Computed values

compound; symmetry; functional; result
TbRhSn; P6̄2m; PBE; "theoretical density 9.85 g cm⁻³; DOS at the Fermi level 0.69 per eV per atom"
TaO2Br2; P-1; r²SCAN+rVV10; "theoretical density 6.17 g cm⁻³; formation energy ΔE_cp relative to the most competing phases 25 meV per atom; E_coh 5.40 eV atom⁻¹"